Q: What does r²SCAN give for Ge [Fd-3m] (under uniaxial compression along [110], all other stress components relaxed)?
A: The distance between the Ge-Ge neighbours that the load stretches most (at 10% compressive strain) is 2.447 Å, the distance between the Ge-Ge neighbours that the load stretches most (at 12% compressive strain) is 2.445 Å, the distance between the Ge-Ge neighbours that the load stretches most (at 14% compressive strain) is 2.443 Å, the distance between the Ge-Ge neighbours that the load stretches most (at 15% compressive strain) is 2.444 Å, the distance between the Ge-Ge neighbours that the load stretches most (at 15.5% compressive strain) is 2.447 Å and the distance between the Ge-Ge neighbours that the load stretches most (at 16% compressive strain) is 2.456 Å.